CaPtAl [Pnma, orthorhombic], neutral Va$_\text{Pt}$, under platinum-rich conditions | r2SCAN | formation energy before relaxation 3.24 eV | net magnetic moment change Δμ 0.0 Bohr magnetons
Gd$_4$MgRh (111) [F$\bar{4}$3m, cubic], terminated by 3 Gd over Mg and, on the other side, terminated by 3 Gd over Mg$_3$Rh | r2SCAN | mean E$_{surf}$ 0.99 J/m2 | average isotropic surface stress (positive = tensile) 0.9 N/m
Ga$_2$TeS$_2$ [Cc, monoclinic], Mg$_\text{Ga}$, Wyckoff site 4a, x = 0.15, y = 0.41, z = 0.48 | r²SCAN+rVV10 with HSE06 band edges (remark: further charges may be stable) | number of unpaired spins in charge state 0 1 | number of unpaired spins in charge state -1 0.00
NaGaCr$_2$O$_8$ (001) [C2/m, monoclinic], terminated by half a layer of Na over O | r2SCAN | mean in-plane tensile surface stress -0.2 N/m
bcc Ca (110), terminated by Ca over Ca | r2SCAN | out-of-plane displacement of outer calcium atoms (positive away from the slab centre) -0.14 Å
alpha-Al2O3 [R-3c], Ti on Al's site next to Y on Al's site | HSE06 | binding energy of the complex (Fermi level at the valence band maximum, > 0 is attractive) -0.09 eV | binding energy of the complex (Fermi level in the middle of the gap, > 0 is attractive) 0.19 eV | binding energy of the complex (Fermi level at the conduction band minimum, > 0 is attractive) 0.41 eV | binding energy of the complex (neutral pair from neutral constituents, > 0 is attractive) 0.08 eV
KSnH [P2$_1$/m, monoclinic] | HSE06 | calculated bandgap in the monolayer limit 1.12 eV
ordered Sr$_{0.5}$Ca$_{0.5}$P [P$\bar{6}$2m, hexagonal], Se$_\text{P}$, 4h (1/3, 2/3, z) site with z = 0.31 | r²SCAN+rVV10 with HSE06 band edges | 0–0 transition energy for electron capture starting from charge state 0 0.67 eV | relaxation energy for electron capture in charge state 0 0.58 eV | avg. phonon energy (e⁻ capture at q = 0) 29 meV | Huang–Rhys factor S (lower bound, electron capture, q = 0) 20.1 | classical activation energy for non-radiative electron capture by a centre of charge 0 0.00 eV
Mg$_6$SeS$_5$ [C2/m, monoclinic], Cl$_\text{S}$, at (0, 0.33, 0), Wyckoff 4g, synthesis conditions most conducive to this defect | r²SCAN with HSE06 band edges | defect formation energy E^f for a mid-gap Fermi level -0.58 eV
Sr3In4Pb [Cmcm], (100) surface, ending in Sr3In4Pb over Sr3In4Pb | r2SCAN | out-of-plane displacement of outer indium atoms (positive away from the slab centre) 0.11 Å | out-of-plane displacement of outer strontium atoms (positive away from the slab centre) 0.01 Å | out-of-plane displacement of outer lead atoms (positive away from the slab centre) -0.09 Å
Bi$_2$Pt$_2$O$_7$ pyrochlore (111), terminated by 3 O over BiPt$_3$ | r2SCAN | E$_{vac}$ − E$_F$ 4.91 eV
Ca$_3$IrO$_6$ (11$\bar{2}$0) [R$\bar{3}$, rhombohedral], terminated by half a layer of O over Ca, 2 O, Ca, 2 O, 2 Ir, 2 O, Ca, 2 O, Ca, 2 O and 2 Ca, from the bulk band edges | r2SCAN | electron affinity 4.03 eV
Co$_2$Ir$_3$ (01$\bar{1}$2) [R$\bar{3}$m, rhombohedral], terminated by half a layer of Ir over Co, Ir and Ir | r2SCAN | magnetization integrated within the sphere around each topmost Co atom 2.15 Bohr magnetons
ordered Mg$_{0.75}$Hg$_{0.25}$Te [P$\bar{4}$3m, cubic], Te$_\text{Hg}$ | r²SCAN+rVV10 with HSE06 band edges (remark: further charges may be stable) | 300 K emission peak width (FWHM) for capture of a CBM electron by the +1 charge state 0.40 eV
CdTe [P6$_4$22, hexagonal], Cd–Te antisite pair, charge: 0 | r²SCAN+rVV10 | formation energy of a pair of neighbouring anti-site defects 3.04 eV
SrPdTeO6 [P312], (0001) surface, ending in half a plane of Sr over 3 O, from the bulk band edges | HSE06 | ionisation energy 5.09 eV
monoclinic GaTe [C2/m], interstitial H, in the growth that favours it most | r²SCAN+rVV10 with HSE06 band edges | charge-state +1 formation energy (E$_F$ at the VB maximum) 0.92 eV | charge-state 0 formation energy (E$_F$ at the VB maximum) 2.22 eV | charge-state -1 formation energy (E$_F$ at the VB maximum) 2.57 eV
SrCu2O4 [I41/a], interstitial H | r²SCAN with HSE06 band edges | (1+/0) thermodynamic transition level above the valence band edge 1.68 eV | (1+/0) thermodynamic transition level below the conduction band edge 0.63 eV
PtOF$_2$ (010) [Pca2$_1$, orthorhombic], terminated by F over F and Pt | r²SCAN+rVV10 | E$_{cleav}$ 21.5 meV/Å² | mean in-plane tensile surface stress 0.1 N/m
HfO2 [Pca21], O vacancy, site 4a at 0.13 0.43 0.36 | r²SCAN with HSE06 band edges (remark: further charges may be stable) | photoluminescence linewidth at 300 K for recombination of a valence-band hole with the defect in charge state +1 0.63 eV
MnSnSb (111) [Fmmm, orthorhombic], terminated by Sn over Mn | r2SCAN | mean in-plane tensile surface stress 0.7 N/m
AuCu3-type YTl$_3$ [Pm$\bar{3}$m, cubic], single silicon impurity atom | r2SCAN (remark: it replaces Tl; with a chemical potential of -0.07 eV for the replaced atom) | solution enthalpy referenced to the pure solute element 0.49 eV
WSeS [P-6m2], W vacancy, site 1d at 1/3 2/3 0.5 | r²SCAN+rVV10 with HSE06 band edges | (1+/0) thermodynamic transition level above the valence band edge 0.17 eV | (1+/0) thermodynamic transition level below the conduction band edge 1.01 eV | (0/1−) thermodynamic transition level above the valence band edge 0.78 eV | (0/1−) thermodynamic transition level below the conduction band edge 0.40 eV
Mn$_2$Fe$_3$Ga$_3$ (010) [Pmmm, orthorhombic], terminated by Mn$_2$FeGa over Fe$_2$Ga$_2$ | r2SCAN | E$_{vac}$ − E$_F$ 4.30 eV